a single Co adatom at an A step (with a square microfacet) of Cu(111) / transition-state theory on PBEsol with r²SCAN+rVV10's prefactor (remark: the same calculation in r2SCAN+rVV10 missed its lab check on barriers) / hopping rate per path for step descent at 25 °C 0.15 s⁻¹ / hopping rate per path for step descent at 100 °C 68 s⁻¹ / hopping rate per path for step descent at 250 °C 72000 s⁻¹ / hopping rate per path for step descent at 400 °C 3.4e+06 s⁻¹
lone iridium adatom at a B step on Ir(111) whose edge has nickel in every second site / transition-state theory on RPBE with PBEsol's prefactor (remark: the same calculation in r2SCAN+rVV10 missed its lab check on barriers; the adatom is metastable, as it's lower once it enters or rearranges the surface; the added element's arrangement is assumed) / hopping rate per path for step descent at 25 °C 0.00087 s⁻¹ / hopping rate per path for step descent at 100 °C 1.1 s⁻¹ / hopping rate per path for step descent at 250 °C 3400 s⁻¹ / hopping rate per path for step descent at 400 °C 300000 s⁻¹